Formula & Space group & System & Functional & Remark & γ_surf [J/m²] \\
\hline
TaNb2Mo3 & Amm2 & (010) surface, 6.4 Å film & MS-B86bl & doubtful: it includes the strain energy of another functional's geometry & 3.3 \\
MgYAl(10-10) & P63/mmc & d_slab = 13.1 Å & r²SCAN & - & 1.5 \\
Hf8Sn(100) & I4/mmm & d_slab = 18.9 Å & GGA-PBEsol & - & 2.2 \\
BaAuAl2Ge(100) & I4mm & d_slab = 13.3 Å & HSE & doubtful: it includes the strain energy of another functional's geometry & 0.8 \\
PdCuZnAl(110) & P4mm & d_slab = 8.6 Å & r2SCAN+D3(BJ) & - & 1.7 \\
Nb6Mn5Ru(001) & Immm & d_slab = 12.9 Å & GGA-PBEsol & - & 2.9 \\
YScPd2(110) & P4/mmm & d_slab = 4.7 Å & MS-PBEl & doubtful: it includes the strain energy of another functional's geometry & 1.0 \\
Zr2TiAl3(10-10) & P63/mmc & d_slab = 14.0 Å & EAM (force field) & - & 1.2 \\